Calculated properties

[r2SCAN] (103)-oriented Sc3AsS2 surface (space group Immm, No. 71): vacuum work function = 3.11 eV
[r2SCAN] (01-11)-oriented AcHf2N3 surface (space group P-3m1, No. 164): vacuum work function = 2.35 eV
[r2SCAN] (100)-oriented V6Mo5Ir surface (space group Immm, No. 71): vacuum work function = 4.64 eV
[r2SCAN] (311)-oriented Fe3Ir surface (space group P4/mmm, No. 123): vacuum work function = 4.29 eV
[r2SCAN] (311)-oriented ScRu2Al surface (space group Fm-3m, No. 225): vacuum work function = 3.56 eV
[r2SCAN+rVV10] (01-12)-oriented μ-phase Ta6Ni7 surface: vacuum work function = 4.44 eV
[r2SCAN] (10-1)-oriented Zr6C3O2 surface (space group C2/m, No. 12): vacuum work function = 2.88 eV
[r2SCAN] (312)-oriented SrPd2Au4 surface (space group I4/mmm, No. 139): vacuum work function = 3.99 eV
[r2SCAN] (310)-oriented Zr3Ge2 surface (space group P4/mbm, No. 127): vacuum work function = 3.78 eV
[r2SCAN] (30-32)-oriented ScHf3Zr2 surface (space group P-62m, No. 189): vacuum work function = 3.51 eV
[r2SCAN] (011)-oriented SrRhCd surface (space group P21/c, No. 14): vacuum work function = 2.39 eV
[r2SCAN] (001)-oriented Sc3InO2 surface (space group Pmmn, No. 59): vacuum work function = 4.01 eV